DFT results

At the r2SCAN+D3(BJ) level, C16H11ClO (space group P1) (ε_biax = -0.5% in the (001) plane) shows a hole mass (harmonic mean over directions) of 2.549 m_e, an energy relative to the unstrained cell of 0.016 meV/atom and a mean in-plane stress, positive in tension of -0.087 GPa.